- H₃O⁺-promoted hydrolysis in water of the Hf-O bond in HfF₃-OSi(OH)₃, a cluster model of hafnium silicate, explicit solvation by 3 extra waters, 1 molar etchant, hydrolytic mechanism: LC-ωPBE-D3(BJ)/SMD//B3LYP-D4 (remark: this method missed its lab check; B3LYP-D4 and ωB97M-V disagree, so the saddle may be misplaced; the metal has fewer neighbors than in many solids, so may react far more easily than its film; the metal may hold too few waters; ωB97M-V's barriers on metals are below measured ones; forms with a further bridge, which can be much lower, were left out) Gibbs free energy barrier at 25 °C (largest rise from the reactants or any preceding minimum) 19.5 kJ mol⁻¹, log10 of the Eyring rate constant per bond (s⁻¹) at 25 °C and 1 M etchant 9.4
- amorphous Ga2O3, O atom (bonded to 3 Ga at 1.87 to 1.88 Å), defect-free, quenched sample 8: LAK on r²SCAN geometries (remark: such values missed their lab check; a learned potential made the glass) ¹⁷O QCC (C_Q) 5.02 MHz
- gaseous SiH3(OEt), name: ethoxysilane: G0W0@ωB97X-D3(BJ)//ωB97X-D3(BJ) ionisation energy of occupied level 7, counted from the highest, degenerate levels grouped 16.0 eV, ionisation energy of occupied level 8, counted from the highest, degenerate levels grouped 16.6 eV, ionisation energy of occupied level 9, counted from the highest, degenerate levels grouped 18.5 eV
- amorphous In-Zn-O with In:Zn = 1:5, O atom (of a hydroxyl; neighbours Zn at 1.99 Å (which has 4 O), Zn at 2.07 Å (4 O), In at 2.17 Å (5 O); H at 1.022 Å; 1.02 Å from the defect) at interstitial H (charge +1; as a hydroxyl; nearest metals Zn at 2.4 Å, Zn at 2.5 Å, Zn at 2.5 Å, Zn at 2.6 Å and In at 2.7 Å): r²SCAN ΔSCF (remark: a learned potential made the glass; without the cell's charged background, about 0.2 eV higher per unit of positive charge) ΔEB(O 1s) with respect to the pristine-film O average 1.29 eV
- (1̄11) face of β-ZrF₄, reaction Zr(NH3)* + NH3(g) → Zr(NH3)2* at a top Zr atom (originally bonded to 6 F), simulation cell with a 1.80 nm² cross-section parallel to the surface: r²SCAN+rVV10 (remark: not checked against measurements; a state may be metastable) ligand-uptake reaction energy -1.01 eV
- aqueous cleavage of the Si-N bond of Si(OSi(OH)3)(OH)2-NHSiH3 (a cluster model of nitride with silica on it) by water (helped by NH3), 3 additional explicit water molecules, 1 M etchant, associative mechanism: PBE0-D3(BJ)/SMD//B3LYP-D4 (remark: this method missed its lab check) Gibbs free energy of the reactant complex relative to the separated reactants at 25 °C 1.5 kJ mol⁻¹, relative Gibbs energy of TS1 (Si-O bond forming and H transfer, 25 °C, separated reactants taken as zero) 48.2 kJ mol⁻¹, Gibbs free energy at 25 °C of adduct intermediate Int1 referenced to the infinitely separated reactants 32.3 kJ mol⁻¹, TS2 free energy referenced to the free reactants (H-transfer step, T = 25 °C) 49.0 kJ mol⁻¹, ΔG(IM2) relative to isolated reactants (adduct, T = 25 °C) 18.2 kJ mol⁻¹, product-complex free energy at 25 °C, referenced to the free reactants -25.4 kJ mol⁻¹
- TaI₅* → TaI₄* + I* step on Si-terminated TaSi₂(101̄2) at a CH₃ precoverage of 6.5 nm⁻², 1.53 nm² of surface per periodic cell: r²SCAN+rVV10//rev-vdW-DF2 (remark: the same calculation in rev-vdW-DF2 missed its lab check on clean surfaces' barriers; the surface itself rearranges; an adsorbed state may be short-lived) reaction barrier measured from the adsorbed reactant 0.20 eV
- α-cristobalite SiO₂(101) with a surface Si-CH₃ density of 4.9 nm⁻², etch step (*O)3Si(CH3) + HF(g) + HF(g) → (*O)2SiF(CH3) + *OH + HF(g) (HF breaking the Si-O back bond, with a second HF as the proton's relay), computational cell spanning 1.63 nm² in the surface plane: RPBE//r²SCAN+rVV10 (remark: r2SCAN+rVV10 missed its lab check on barriers; a higher saddle may lie on the way; the saddle covers only a later part of the step; the saddle covers only part of the step) reverse barrier from the adsorbed products 0.00 eV
- amorphous In-Zn oxide (In:Zn = 5:1), O atom (of a hydroxyl; neighbours Zn at 2.04 Å (which has 4 O), In at 2.20 Å (6 O), Zn at 2.25 Å (4 O); H at 0.965 Å; 0.97 Å from the defect) at interstitial H (charge +1; as a hydroxyl; nearest metals Zn at 2.6 Å, In at 2.7 Å, Zn at 2.8 Å, In at 2.9 Å and In at 3.2 Å), 1 eV broadening, energy scale calibrated to ZnO's measured peak: LAK with a full core hole on r²SCAN geometries (remark: such values missed their lab check; a learned potential made the glass) onset energy of the oxygen K-edge NEXAFS spectrum at the 0.25 Mb level 533.00 eV, O K-edge XAS centroid (528–548 eV) 538.99 eV, E_peak (O K-edge XAS, peak 1 of 3) 535.6 eV, O K-edge XAS peak position (peak 2 of 3) 538.0 eV, O K-edge photoabsorption peak location (no. 3 of 3) 545.6 eV
- monoclinic HfO₂ in P2₁/c, defect pair of substitutional La on the Hf site and substitutional F on the O site, net charge -1, electron spin 1/2, host O site with 3 bonds to Hf averaging 2.08 Å, symmetry close to C1: r²SCAN on HSE06 geometries (remark: this charge is never the stable one) spin population summed over all F atoms 0.01 electrons, spin population summed over all Hf atoms 0.64 electrons, spin population summed over all La atoms 0.00 electrons, spin population summed over all O atoms 0.35 electrons
- bare (111)-oriented platinum surface, surface Pt atom (bonded to 9 Pt, and to Hf of the adsorbate; 0.1 Å above the adsorbate-free surface's top heavy atom; one of 2 alike) beside intact adsorbed Hf(NMe2)4, adsorbed at a surface density of 0.94 × 10¹⁴ per cm²: r²SCAN+rVV10 smallest bond length d(Pt–Pt) 2.75 Å, largest bonded Pt–Pt distance 2.84 Å, Pt–Hf bond length to the adsorbate 2.80 Å
- otherwise adsorbate-free GaN(112̄0), reaction H2O(g) + Cl* → OH* + HCl(g) (exchange with a surface group; the molecule's H atom bonds to the surface group's Cl atom, and the rest of the molecule stays on the surface) at a surface Ga atom, a neighbouring N is H-terminated, 1.14 nm² supercell: RPBE//r²SCAN+rVV10 (remark: not checked against measurements) ΔE_ads of the pre-reaction complex (negative when bound) -0.99 eV, reaction energy after byproduct desorption, relative to the separated reactants 0.58 eV
- MgO in Fm-3m, Li on Mg's site next to interstitial H, charge 0, Cs symmetry, local vibrational mode: the highest of 2, mainly a stretch of O-H: r2SCAN proportion of the vibrational mode's kinetic energy localised on the hydrogen of the defect 0.94, fractional contribution to the kinetic energy of the mode from one oxygen atom located 0.97 Å from the defect hydrogen 0.06, angle between ⟨110⟩ and the displacement of the defect H atom 21 degrees
- Si₀.₅Ge₀.₅ biaxially strained to match the underlying Si(001) substrate, Si atom (bonded to 3 Si at 2.33 to 2.35 Å and 1 Ge at 2.38 Å; 3.0 Å from the defect's centre; 0.7 Å into the Si0.5Ge0.5 from the interface) at interstitial H (charge +1; at the interface) in a stack: PBEsol ΔSCF on HSE06 geometries (remark: atoms' shifts narrowly missed their lab check; one small model of the interface; the frozen core made Si's shifts 12% too large in test molecules) Si 2p BE shift (reference: mean line position inside defect-free Si₀.₅Ge₀.₅) 0.26 eV, initial-state term of the Si 2p XPS chemical shift, measured from the mean peak position within the Si₀.₅Ge₀.₅ layer of the defect-free model 0.23 eV, core-hole screening term in the silicon 2p photoemission shift from the mean line inside the Si₀.₅Ge₀.₅ before the defect is introduced 0.03 eV
- cubic diamond (C), defect pair of the H interstitial and a substitutional Be dopant, charge 0, spin 1/2, about Cs symmetry, nucleus: C with 4 C at 1.53 to 1.55 Å, 2.42 Å from the atom with the most spin, mean of 2 alike: HSE06 (remark: probably depends on the cell's size) ¹³C hyperfine A-tensor eigenvalue closest to zero 9.12 MHz, intermediate-magnitude principal value of the ¹³C hyperfine tensor 9.32 MHz, ¹³C hyperfine principal value Azz (largest in magnitude) 24.5 MHz, core contribution to A_iso(¹³C) -5.31 MHz
- gaseous C6H5I, name: iodobenzene: binary-encounter-Bethe (BEB) theory on G0W0 levels//ωB97X-D3(BJ) (remark: this method missed its lab check) maximum total EI cross section 19.1 Å²
- Ni in Fm3̄m, close-packed ledge of type A, with a fourfold microfacet, on (111)-oriented surfaces, non-reconstructed (223) vicinal slab, 1 ML step height, 9.9 Å terrace width: RPBE on rescaled PBEsol geometries (remark: the same calculation in r2SCAN+rVV10 missed its lab check) formation energy per step-edge period 359 meV, E_step per unit length 142.9 meV/Å
- Nb diffusion in bulk hcp Ru: r2SCAN (remark: this method missed its lab check) ΔE_sub of Nb relative to the most stable Nb state there 0.00 eV, relative stability of the Nb_Ru–V_Ru pair (energy above the most stable Nb state there) 2.68 eV
- bare α-Al2O3(0001), ordered monolayer of the phosphonic acid C6H2F5O3P (R-PO(OH)2 → RPO3H* + H*, R = pentafluorophenyl, H* on a surface anion), 2.04 molecules per nm², 2 per cell: BEEF-vdW on rev-vdW-DF2 geometries (remark: not checked against measurements; protons moved, so the layer isn't quite the equation's product; includes a rearrangement of the surface) ΔE_rxn per molecule (vs uncoated surface + gas, negative if favourable) -4.23 eV
- Ga₂S₃ monolayer (α-In₂Se₃ prototype), in a form with sixfold metals and the middle anion off-centre, on its own relaxed lattice: PBEsol (remark: not checked against measurements) energy measured from that of the polar configuration 126.02 meV per 5-atom cell
- MoO₂Cl₂* → MoOCl₂* + O* on Mo(321) precovered with 12.6 NH/nm², 1.11 nm² of surface per periodic cell: RPBE//rev-vdW-DF2 (remark: the barrier may be far too high, as the path may not begin at the reactant's lowest pose; the layer rearranges into a higher form than its reference, and a lower one may exist; the barrier may be far too high, as the top wasn't joined to the reactant; no saddle, as the path falls straight to the products) top of the proposed energy profile, with the gas-phase reactant as the zero of energy -1.13 eV
- Hf solute at the CSL-matched Mo(110)‖Ru(0001) interface, A = 1.05 nm² per solute, coincidence lattice of 15:16 surface meshes, azimuthal rotation 24.7°, Ru strained by 3% and 0.9%: r2SCAN (remark: this method missed its lab check; an idealized interface, with no sites tried inside the Ru) Δ(2γ_int) per solute atom in the Rice-Wang model, solute on the Mo fracture surface (negative = embrittling) -0.30 eV, solute-induced change in work of separation, with the solute on the Mo side after fracture -0.05 J m-2
- amorphous MgSiO₃ network, reaction Mg-O + NH3 → Mg-NH2 + H-O of one molecule with one Mg-O bond, a single bond of length 1.97 Å selected for low TS energy, target Mg bound to 4 O, departing O bound to 1 Si plus 2 Mg at 91° and 141° from the bond: PBE0-D3(BJ) on r²SCAN+rVV10 geometries (remark: a learned potential made the glass) calculated HOMO–LUMO gap at Γ of the initial molecule-free cell 6.43 eV, calculated HOMO–LUMO gap of the reactant-complex cell at Γ 6.68 eV
- MoP in P6̄m2, Bi diffusion by exchange with a vacancy, on the P sublattice, in a pair with one P vacancy: optB86b-vdW on r²SCAN geometries (remark: not checked against measurements; activation energies built on it missed their lab check) migration energy in the (001) plane 2.52 eV, upper bound on the 3D migration barrier 3.66 eV, peak energy of the highest impurity–vacancy exchange step, measured from the most strongly bound impurity–vacancy pair 2.52 eV
- the gas-phase protolysis MoCl5 + PH3 → Mo(PH2)Cl4 + HCl: CCSD(T)//ωB97X-D3(BJ) (remark: the same calculation in ωB97M-V missed its lab check on transition metals' reaction enthalpies) ΔH_rxn at 298 K 5.2 kJ mol⁻¹
- HfZrO₄ in Pc, defect pair of the H interstitial and substitutional Mg on the Hf site, μ_tot(q = 0) = 1 μB, μ_tot(q = -1) = 0 μB, q = -1 in a metastable atomic configuration: HSE06 (remark: one charge is never the lowest (negative U); such values missed their lab check) effective phonon energy at charge 0, 0/-1 configuration coordinate 33 meV, E_rel (q = -1, from the q = 0 geometry) 1.45 eV, Huang–Rhys factor on the q = -1 potential energy surface, starting from the q = 0 structure 34, effective phonon energy at charge -1, 0/-1 configuration coordinate 39 meV, FWHM at 0 K of the luminescence from electron capture by a centre of charge 0 0.59 eV
- 4H-SiC, defect pair of substitutional vanadium on the Si site and substitutional F on the C site, 4H polytype, charge 0, spin 1, on the hexagonal site of Si and the quasi-cubic site of C, about Cs symmetry, nucleus: C with 3 Si at 1.85 to 1.86 Å and 1 V at 1.99 Å, 1.99 Å from the atom with the most spin: r²SCAN on HSE06 geometries N↑ − N↓ in the atom's Voronoi cell -0.019 electrons
- amorphous In-Ga-O with In:Ga = 1:1, Ga atom (neighbours O at 1.85, 1.86, 2.04 and 2.12 Å; H at 1.67 Å; nearest metal Ga at 3.10 Å; 1.67 Å from the defect) at an O vacancy holding two H (charge +2; as one H on metal and a hydroxyl; the missing O was bonded to 2 In and 2 Ga; nearest metals Ga at 2.0 Å, In at 2.3 Å, Ga at 2.3 Å, In at 3.0 Å and In at 3.3 Å): LAK ΔSCF on r²SCAN geometries (remark: not checked against measurements; a learned potential made the glass; without the cell's charged background, about 0.2 eV higher per unit of positive charge) ΔEB(Ga 2p) with respect to the pristine-film Ga average 0.19 eV
- intermediate of the gas-phase reaction Si(OCH₃)₃(CH₂CH₂CH₃) + Si(OH)(OSiH₃)₃ → Si(OH)(OCH₃)₂(CH₂CH₂CH₃) + Si(OCH₃)(OSiH₃)₃, singlet, with both the old and the new bonds; second reactant: a molecular model of a lone silanol; surface modeled: silica: ωB97X-D3(BJ) entropy relative to the separated reactants at 298 K and 1 bar -278.0 J/(mol K), Hirshfeld charge of the first reactant fragment 0.12 e
- ZnSe (F-43m) with Na on 6.25% of the Zn sites (1.4×10²¹ cm⁻³), periodic array of neutral dopants, at the undoped r2SCAN lattice, no spin-orbit coupling: TASK on r²SCAN geometries (remark: not checked against measurements) Fermi velocity relative to that of the undoped band, corrected for supercell zone folding 0.82, spectral weight of the unfolded band at the Fermi surface 78 %, site-projected band weight on Na (Fermi surface) 0.2 %, contribution of the replaced host atom to the band at the Fermi surface before doping 1.5 %
- gaseous BMe2(Me-amd)⁺, doublet, cation of: (N,N'-dimethylacetamidinato)dimethylborane: ωB97X-D3(BJ) distance from the boron centre to a ligand carbon atom 1.582 Å, minimum center–ligand bond length r(B–N) 1.661 Å, max. central atom-ligand distance d(B-N) 1.667 Å, C–B–C angle 122 degrees, θ_C-B-N 113 degrees, N–B–N angle 75 degrees
- adsorbate-free monoclinic ZrO₂(001) surface, ordered monolayer of the carboxylic acid C9H18O2 (R-COOH → RCOO* + H*, R = octyl, H* on a surface anion), areal density 3.73 nm⁻², 1-molecule supercell: r²SCAN+rVV10 on rev-vdW-DF2 geometries (remark: this kind of calculation missed its lab check; such changes were mostly too negative; the surface may rebuild to a lower form; includes a rearrangement of the surface) change in work function after coating, taken as the vacuum-level step with band bending neglected -1.69 eV